ilmenite-type MgSnO3 (R-3); r²SCAN; Mg-site V_zz: 0.63 ×10²¹ V/m²; η of the EFG at Mg: 0.00; magnitude of C_Q(Mg): 3.04 MHz; highest Mg NQR frequency: 0.911 MHz; Sn-site V_zz: 4.50 ×10²¹ V/m²; η of the EFG at Sn: 0.00
intermetallic Zr₆CoCu (I4/mmm); r²SCAN; Co-site V_zz: -2.88 ×10²¹ V/m²; η of the EFG at Co: 0.00; magnitude of C_Q(Co): 29.3 MHz; highest Co NQR frequency: 6.27 MHz; Cu-site V_zz: -1.77 ×10²¹ V/m²; η of the EFG at Cu: 0.00
CsTl2PaI8 (P2/m); r2SCAN+rVV10; Cs-site V_zz: -4.40 ×10²¹ V/m²; η of the EFG at Cs: 0.43; magnitude of C_Q(Cs): 0.365 MHz; highest Cs NQR frequency: 0.077 MHz; Tl-site V_zz: 14.9 ×10²¹ V/m²; η of the EFG at Tl: 0.50
cesium silver copper iodide (CsAgCu₂I₄) (I222); r2SCAN+rVV10; Cu-site V_zz: -6.89 ×10²¹ V/m²; η of the EFG at Cu: 0.05; magnitude of C_Q(Cu): 36.7 MHz; highest Cu NQR frequency: 18.3 MHz; I-site V_zz: -23.5 ×10²¹ V/m²; η of the EFG at I: 0.95
hafnium cobalt aluminum germanide (Hf₃CoAl₃Ge₂) (P-62m); r²SCAN; Ge-site V_zz: -4.68 ×10²¹ V/m²; η of the EFG at Ge: 0.00; magnitude of C_Q(Ge): 22.2 MHz; highest Ge NQR frequency: 3.70 MHz
intermetallic Ba₂AgIn₄Ga₃ (P-4m2); r²SCAN; Ba-site V_zz: -3.73 ×10²¹ V/m²; η of the EFG at Ba: 0.75; magnitude of C_Q(Ba): 21.3 MHz; highest Ba NQR frequency: 11.6 MHz; Ag-site V_zz: -4.58 ×10²¹ V/m²; η of the EFG at Ag: 0.00
RbLuFeO3 (Cmcm); r2SCAN+U; Rb-site V_zz: 5.49 ×10²¹ V/m²; η of the EFG at Rb: 0.06; magnitude of C_Q(Rb): 17.7 MHz; highest Rb NQR frequency: 8.86 MHz; Lu-site V_zz: -20.2 ×10²¹ V/m²; η of the EFG at Lu: 0.62
Zn₂O(SO₄) (C2/m); r²SCAN; S-site V_zz: -0.97 ×10²¹ V/m²; η of the EFG at S: 0.50; magnitude of C_Q(S): 1.62 MHz; highest S NQR frequency: 0.844 MHz
Rb2NaUTe4 (P2/m); r2SCAN+rVV10; Na-site V_zz: 0.176 ×10²¹ V/m²; η of the EFG at Na: 0.56; magnitude of C_Q(Na): 0.441 MHz; highest Na NQR frequency: 0.232 MHz
lutetium palladium telluride (Lu₇Pd₂Te₂) (Imm2); r²SCAN; Pd-site V_zz: 10.5 ×10²¹ V/m²; η of the EFG at Pd: 0.35; magnitude of C_Q(Pd): 167 MHz; highest Pd NQR frequency: 49.0 MHz
Y3Mg2Ru (Cmmm); r²SCAN; Ru-site V_zz: -1.70 ×10²¹ V/m²; η of the EFG at Ru: 0.80; magnitude of C_Q(Ru): 18.9 MHz; highest Ru NQR frequency: 5.16 MHz
intermetallic AgAu₁₂Al₆ (R-3); r²SCAN; Ag-site V_zz: 5.02 ×10²¹ V/m²; η of the EFG at Ag: 0.00; Al-site V_zz: -2.42 ×10²¹ V/m²; η of the EFG at Al: 0.93; magnitude of C_Q(Al): 8.60 MHz; highest Al NQR frequency: 2.30 MHz
intermetallic Sc₃CoIn₃Sn₂ (P-62m); r²SCAN; Sn-site V_zz: -11.0 ×10²¹ V/m²; η of the EFG at Sn: 0.00
nickel cobalt telluride (Ni₃Co₃Te₈) (R-3m); r²SCAN; Co-site V_zz: -2.65 ×10²¹ V/m²; η of the EFG at Co: 0.14; magnitude of C_Q(Co): 26.9 MHz; highest Co NQR frequency: 5.75 MHz
intermetallic Nb₄Ni₅Sn₅ (I-4); r²SCAN; Nb-site V_zz: 1.80 ×10²¹ V/m²; η of the EFG at Nb: 0.67; magnitude of C_Q(Nb): 13.9 MHz; highest Nb NQR frequency: 2.23 MHz
Tl₂OsI₂Br₄ (C2/m); r2SCAN+rVV10; Tl-site V_zz: 3.11 ×10²¹ V/m²; η of the EFG at Tl: 0.55; I-site V_zz: 45.2 ×10²¹ V/m²; η of the EFG at I: 0.29; magnitude of C_Q(I): 752 MHz; highest I NQR frequency: 222 MHz
Ti4Zn5Ga2 (P2/m); r²SCAN; Ga-site V_zz: 4.51 ×10²¹ V/m²; η of the EFG at Ga: 0.29; magnitude of C_Q(Ga): 18.7 MHz; highest Ga NQR frequency: 9.45 MHz
Zn2GaAl3 (P63/mmc); r²SCAN; Zn-site V_zz: -2.23 ×10²¹ V/m²; η of the EFG at Zn: 0.00; magnitude of C_Q(Zn): 6.57 MHz; highest Zn NQR frequency: 1.97 MHz; Ga-site V_zz: -2.81 ×10²¹ V/m²; η of the EFG at Ga: 0.00
hafnium molybdenum oxide (HfMoO₄) (I4₁/amd); r2SCAN+U; Hf-site V_zz: 2.68 ×10²¹ V/m²; η of the EFG at Hf: 0.00; magnitude of C_Q(Hf): 219 MHz; highest Hf NQR frequency: 46.9 MHz; Mo-site V_zz: -1.49 ×10²¹ V/m²; η of the EFG at Mo: 0.00
intermetallic La₂In₅Sn (Pbam); r²SCAN; La-site V_zz: 1.16 ×10²¹ V/m²; η of the EFG at La: 0.17; magnitude of C_Q(La): 5.78 MHz; highest La NQR frequency: 1.23 MHz; Sn-site V_zz: 21.8 ×10²¹ V/m²; η of the EFG at Sn: 0.12
intermetallic Sr₄AuSn (C2/c); r²SCAN; Sn-site V_zz: 9.39 ×10²¹ V/m²; η of the EFG at Sn: 0.02
potassium gold iodide (K₃AuI) (P2₁/m); r2SCAN+rVV10; I-site V_zz: 5.62 ×10²¹ V/m²; η of the EFG at I: 0.14; magnitude of C_Q(I): 93.4 MHz; highest I NQR frequency: 27.9 MHz
thallium magnesium chloride (Tl₃Mg₂Cl₇) (Cmmm); r2SCAN+rVV10; Mg-site V_zz: 0.55 ×10²¹ V/m²; η of the EFG at Mg: 0.77; magnitude of C_Q(Mg): 2.64 MHz; highest Mg NQR frequency: 0.725 MHz
Mg2SCl2 (P-3m1); r2SCAN+rVV10; Mg-site V_zz: 0.117 ×10²¹ V/m²; η of the EFG at Mg: 0.00; magnitude of C_Q(Mg): 0.562 MHz; highest Mg NQR frequency: 0.169 MHz; S-site V_zz: 0.145 ×10²¹ V/m²; η of the EFG at S: 0.00
LaWN3 (Pmc21); r²SCAN; La-site V_zz: 10.9 ×10²¹ V/m²; η of the EFG at La: 0.03; magnitude of C_Q(La): 54.2 MHz; highest La NQR frequency: 11.6 MHz; W-site V_zz: 13.5 ×10²¹ V/m²; η of the EFG at W: 0.44
ytterbium copper antimonide (YbCuSb) (P6₃/mmc); r²SCAN; Cu-site V_zz: 5.52 ×10²¹ V/m²; η of the EFG at Cu: 0.00; magnitude of C_Q(Cu): 29.4 MHz; highest Cu NQR frequency: 14.7 MHz; Sb-site V_zz: -7.32 ×10²¹ V/m²; η of the EFG at Sb: 0.00
Ac2PaPuN6 (P21/c); r²SCAN; Ac-site V_zz: -19.1 ×10²¹ V/m²; η of the EFG at Ac: 0.03
ZrNiCu4 (F-43m); r²SCAN; Zr-site V_zz: 0.00 ×10²¹ V/m²; Ni-site V_zz: 0.00 ×10²¹ V/m²; Cu-site V_zz: -2.77 ×10²¹ V/m²; η of the EFG at Cu: 0.00; magnitude of C_Q(Cu): 14.7 MHz; highest Cu NQR frequency: 7.37 MHz
lanthanum indium tin sulfide (LaIn₄SnS₈) (R3m); r2SCAN+rVV10; La-site V_zz: -12.8 ×10²¹ V/m²; η of the EFG at La: 0.00; magnitude of C_Q(La): 63.7 MHz; highest La NQR frequency: 13.7 MHz; Sn-site V_zz: -5.28 ×10²¹ V/m²; η of the EFG at Sn: 0.00
CsKSb2O4 (C2); r²SCAN; Cs-site V_zz: 7.77 ×10²¹ V/m²; η of the EFG at Cs: 0.45; magnitude of C_Q(Cs): 0.645 MHz; highest Cs NQR frequency: 0.135 MHz; K-site V_zz: -3.52 ×10²¹ V/m²; η of the EFG at K: 0.45
Na₃Bi(AsO₄)(BO₃) (P2₁/m); r²SCAN; Bi-site V_zz: -42.0 ×10²¹ V/m²; η of the EFG at Bi: 0.25; magnitude of C_Q(Bi): 429 MHz; highest Bi NQR frequency: 71.1 MHz; B-site V_zz: 3.05 ×10²¹ V/m²; η of the EFG at B: 0.44
intermetallic Ba₂PdPt₃Zn₄ (P-4m2); r²SCAN; Ba-site V_zz: 2.08 ×10²¹ V/m²; η of the EFG at Ba: 0.96; magnitude of C_Q(Ba): 11.9 MHz; highest Ba NQR frequency: 6.79 MHz; Pd-site V_zz: 11.2 ×10²¹ V/m²; η of the EFG at Pd: 0.00